{"compound": "tetragonal MgZr₃Pt₂", "space_group": "#123", "method": "r2SCAN meta-GGA", "energy of formation [eV/atom]": -0.7}
{"compound": "tetragonal FeIrPt₆", "space_group": "#139", "method": "DFT (PBEsol)", "energy of formation [eV/atom]": -0.1}